Computed values

Ti2FeCoNi2GaAl (Pmm2)
functional: r2SCAN meta-GGA
computed E_gap: 0.0 eV

C8H10INO (P-1)
functional: rVV10
softest optical mode frequency at q = 0 (negative if unstable): 46.32 cm⁻¹

Hg3SnS4 (P-43m), (001) plane strained biaxially by +2%
functional: v2-sregTM
computed E_gap: 0.4 eV

SrAsH (R3m), (0001) plane strained biaxially by -0.75%
functional: r2SCAN meta-GGA
conduction-band effective mass: 0.37 m0

MnC18N5H16O4 (P-1), +4.5% uniaxial strain along [001]
functional: r2SCAN meta-GGA
net magnetic moment μ: 0.1 μ_B/atom

Hf3SnC2 (P63/mmc)
functional: r2SCAN meta-GGA
atomic volume: 16 Å3/atom

Sn6Si3C (I-4m2), under 2 GPa pressure
functional: LAK
remark: doubtful
DOS near E_F (about ±0.2 eV): 0.182 states/eV per atom

PtNiSe2 (Pnnm)
functional: vdW-DF2
remark: doubtful: it includes the strain energy of another functional's geometry
formation energy per atom: 0.2 eV atom⁻¹

Bi5SbS4Te5 (P3m1), (0001) plane strained biaxially by +1%
functional: rev-vdW-DF2
atomic volume: 31 Å3/atom

AlGaPt2Sr (I-4m2)
functional: BLYP
remark: doubtful: it includes the strain energy of another functional's geometry
formation energy per atom: -1.0 eV atom⁻¹

NbKI5Cl (P1)
functional: DFT (PBEsol)
harmonic mean of the directional hole effective masses: 0.575 m0

SbGa2NAs2 (Imm2)
functional: HSEsol
DOS near E_F (about ±0.2 eV): 0.220 states/eV per atom

Mg6SnSiO2 (P4/mmm)
functional: DFT (PBEsol)
stiffness matrix element C33: 144.7 GPa
stiffness matrix element C44: 57.96 GPa
ν_H: 0.226
isotropic aggregate V_P: 6.601 km/s
polycrystalline shear wave velocity: 3.926 km/s
elastic-constant Debye temperature T_D: 518.8 K

C4H4Cl2HgN2O (P21/c)
functional: r²SCAN+rVV10
computed E_gap: 3.2 eV

Zn2SSe (P3m1)
functional: r2SCAN meta-GGA
atomic volume: 21 Å3/atom

In3NbO7 (C2221)
functional: DFT (PBEsol)
D_calc: 6.625 g cm⁻³
average nearest-neighbor distance ⟨d_NN⟩: 2.061 Å
unit-cell parameter a: 7.428 Å
cell length b: 10.30 Å
c-axis length: 7.199 Å
average distance from the In site to its first coordination shell: 2.275 Å